When In on Al's site near the interface of Al2O3 on As-terminated In0.5Ga0.5As(001) (0.4 Å into the amorphous Al2O3 from interface 1, the upper As-terminated (001) face of In0.5Ga0.5As against Al2O3, at a site bonded to 4 O, Fermi level at the VBM of In0.5Ga0.5As, against tetragonal In and fcc Al) is calculated with HISS (remark: one site in one model; includes a wider rearrangement of the stack; a hybrid's energy for a metal is a doubtful reference; not checked against measurements), the E_f (q = 0) is 3.71 eV.
When the aqueous cleavage of the Hf-N bond of Hf(NH2)3-NHHf(NH2)3 (a cluster model of a nitrogen-rich nitride of Hf) by H2O2 (keeping its O-O bond) (pathway with the entering group first bound to the metal, at 1 M etchant with 3 more explicit waters) is calculated with r2SCAN-D4/SMD//B3LYP-D4 (remark: this method missed its lab check; in ωB97M-V/SMD it lies below a neighboring minimum, so is no barrier from that side; includes the metal's uptake of water; the metal may hold too few waters; forms with a further bridge, which can be much lower, were left out), the G_rel of the 1st TS (forming Hf–O bond, 25 °C, zero at separated reactants) is -349.6 kJ/mol.
We ran binary-encounter-Bethe (BEB) theory on G0W0 levels//ωB97X-D3(BJ) on gaseous GeHEt3 (name: triethylgermane) (remark: this method missed its lab check) and found that its maximum of the total ionization cross section σ_ion(E) for electron collisions is 22.6 Å².
We ran r2SCAN+rVV10 on Ce-substituted Pca2₁ HfO2, 12.5% of cation sites ((111) film, -2% biaxial strain, Hf28Ce4O64 SQS cell, homogeneous polarization switching via Pbcm with O crossing the cation planes) (remark: not checked against measurements) and found that its switching barrier E_b is 150.1 meV per formula unit, its energy of the switched state referenced to the as-built state, dopants staying on the same sites is 7.1 meV per formula unit, its P_sp (half the switching charge along c) is 69.8 μC/cm2 and its spontaneous polarization P_s perpendicular to the film plane is 41.6 μC/cm2.
We ran ωB97X-D3(BJ) on the product complex (PC) for the ligand exchange W(CH3)F5(g) + Al(CH3)3(g) → W(CH3)2F4(g) + Al(CH3)2F(g) (multiplicity = 1) and found that its W-F bond length (bond that breaks during the reaction) is 2.14 Å, its W–F Mayer BO (bond cleaved in the reaction) is 0.40, its Al-C bond length (bond that breaks during the reaction) is 4.36 Å, its Al–C Mayer BO (bond cleaved in the reaction) is 0.00, its W–C distance (bond formed in the reaction) is 2.11 Å and its MBO(W–C) for the bond formed during the reaction is 1.08.
When the gas-phase dissociative ionization e⁻ + Cu(acac)(py) → Cu(acac) + pyridine⁺ + 2 e⁻ (acac: acetylacetonato, py: pyridine) is calculated with B2GP-PLYP-D3(BJ)//ωB97X-D3(BJ) (remark: not checked against measurements), the thermochemical reaction threshold ΔE(0 K) is 10.57 eV.
We ran optB88-vdW//rev-vdW-DF2 on MoOI3* → MoI3* + O* on the Si-terminated Mo5Si3(110) surface (remark: the same calculation in rev-vdW-DF2 missed its lab check) and found that its forward activation barrier from the adsorbed reactant is 0.18 eV.
We ran r2SCAN+rVV10 on the TaC/Zn0.67Mg0.33O/TaC stack in short circuit ((0001)-oriented wurtzite film, C-terminated (111) electrodes) (monodomain layer 8 cation planes thick, lower-fraction cation ordered into zigzag chains, abrupt junctions, B1-phase TaC strained to be commensurate with the layer, plane index rising toward the interface P points to) (remark: not checked against measurements) and found that its out-of-plane polar cation–anion displacement in cation layer 7 is 0.65 Å and its out-of-plane polar cation–anion displacement in cation layer 8 is 0.68 Å.
When oxygen diffusion along the (11-23)[1-100] symmetric tilt grain boundary in hexagonal close-packed ruthenium is calculated with PBEsol (remark: the same calculation in r2SCAN missed its lab check), the E_m of interstitial O along [1-100] is 0.73 eV and the E_m of interstitial O along [11-2-2] is 1.05 eV.
When the gas-phase reaction MoCp2 + cyclo[NHSiH2NHSiH2] → MoH(cyclo[NSiH2NHSiH2])Cp2 (second reactant: a molecular model of a silazane ring of two Si; surface modeled: silicon nitride) is calculated with ωB97X-D3(BJ), the charge on the molybdenum centre in the product by Hirshfeld partitioning is 0.50 e.
When the ligand transfer F* + Hacac → acac* + HF, which hands acac to a top Al atom (originally bonded to 5 F) on α-AlF3, (11-20) surface (A = 1.39 nm² per surface cell) is calculated with ωB97M-V//r2SCAN+rVV10 (remark: not checked against measurements), the reactant adsorption energy before reaction (negative means binding) is -2.45 eV, the ΔE_rxn (separated reactants → adsorbed products, before desorption) is -2.45 eV and the ΔE (separated reactants → separated products, most stable surface structure found) is -1.58 eV.
When the aqueous cleavage of the Hf-O bond of Hf(OSiH3)2(OH)-OSiH3 (a cluster model of a silicate of Hf) by HF (3 further explicit waters, etchant at 1 mol/L, a path on which the metal first binds the new group) is calculated with ωB97M-V/C-PCM//B3LYP-D4 (remark: this method missed its lab check; the change with temperature is unreliable; the metal has fewer neighbors than in many solids, so may react far more easily than its film; the metal may hold too few waters; ωB97M-V's barriers on metals are below measured ones; forms with a further bridge, which can be much lower, were left out), the lg(k/s⁻¹) per bond from Eyring theory at 80 °C and c(etchant) = 1 mol/L is 3.5.
We ran r2SCAN+rVV10 on the band of the symmetric C-H stretch of CH2 bonded to C and Rh (mixed with the antisymmetric C-H stretch of CH3 bonded to C; symmetric C-H stretch of CH3 bonded to C; one mode per cell) at the reacting site after the step ZnEt2 → ZnEt* + Et* on bare Rh(111) (1.0 nm² cell) (remark: such values missed their lab check in r2SCAN+rVV10; the product may have lower forms) and found that its harmonic vibrational wavenumber ν̃ is 2980 cm-1, its Morse-corrected vibrational frequency is 2843 cm-1 and its harmonic freq. (deuterated, H → D) is 2164 cm-1.
We ran r2SCAN on a silicon vacancy close to the Si(001)/Al2O3 interface (3.0 Å into the Si from interface 2, the lower (001) face of Si against Al2O3, at a site bonded to 4 Si, Fermi level at the VBM of Si, against Si) (remark: one site in one model; a nearby site is lower; a lower state of another sort isn't counted; not checked against measurements) and found that its E_f (q = +1) is 4.24 eV.
We ran HSE06 on the Y_In defect in InN (neutral charge state) and found that its minimum principal value of the onsite force-constant tensor Φ_ii of the yttrium atom is 14.9 eV/Å², its Y self-force constant in the principal direction of intermediate stiffness is 17.2 eV/Å² and its on-site force constant of Y along the stiffest direction is 17.2 eV/Å².
When the reaction In-O + NH3 → In-NH2 + H-O of one molecule with one In-O bond in glassy In2O3 (for one 2.1 Å bond chosen for a low-energy transition state, attacked In bonded to 5 O, leaving O bonded to 4 In at 109°, 122° and 123° to that bond) is calculated with PBE0-D3(BJ) on r2SCAN+rVV10 geometries (remark: a learned potential made the glass), the calculated zone-center band gap of the bare supercell before adding the molecule is 2.79 eV, the calculated zone-centre energy gap of the cell before the neighbouring molecule reacts is 2.99 eV and the calculated band gap E_g of the simulation cell (Γ point, product) is 2.97 eV.